Calculated properties

* SiBr$_3$N(CH$_3$)$_2$* → N(CH$_3$)$_2$* + SiBr$_3$* on Si-terminated tetragonal WSi$_2$(112): rev-vdW-DF2 (remark: this method missed its lab check; the saddle is mainly another motion than the bond's breaking; further bonds break past the saddle) intrinsic activation energy of the surface step, from the adsorbed reactant 0.75 eV, TS energy vs. gas-phase reactant -0.30 eV
* reaction Ru(dmbd)(CO)3* → Ru(dmbd)(CO)2* + CO* on Ru(0001), dmbd: 2,3-dimethylbutadiene: optB88-vdW//rev-vdW-DF2 (remark: the same calculation in rev-vdW-DF2 missed its lab check; a ligand is bound by another atom than usual) intrinsic activation energy of the surface step, from the adsorbed reactant 0.27 eV
* the reaction SiH3CH3* → CH3* + SiH3* on Si-terminated NbSi2(10-12): RPBE//rev-vdW-DF2 intrinsic activation energy of the surface step, from the adsorbed reactant 1.31 eV, TS energy vs. gas-phase reactant 1.21 eV
* reaction Al(iPr-amd)(CH3)2* → Al(iPr-amd)(CH3)* + CH3* on Al-terminated θ-CuAl2(001), iPr-amd: N,N'-diisopropylacetamidinate: optB88-vdW//rev-vdW-DF2 (remark: the same calculation in rev-vdW-DF2 missed its lab check; the barrier may be too low, as DFT didn't follow the whole path) intrinsic activation energy of the surface step, from the adsorbed reactant 0.41 eV, TS energy vs. gas-phase reactant -0.76 eV